DFT results

We ran HSE06 on r²SCAN geometries on an In atom (bonded to 6 O; 3.98 Å from the defect) at an O vacancy holding one H (charge -1; as H on metal; the missing O was bonded to 3 In and 1 Ga; nearest metals Ga at 1.5 Å, Zn at 1.9 Å, Ga at 2.2 Å, Zn at 3.2 Å and Ga at 3.3 Å) in amorphous InGaZnO4 (remark: such values missed their lab check, which had only other elements; a learned potential made the glass; metals trap two of the electrons, and in HSE06 such forms are almost never as stable as charge +1; the sign means little, as η is near 1) and found that its indium-115 quadrupolar coupling C_Q is 151 MHz.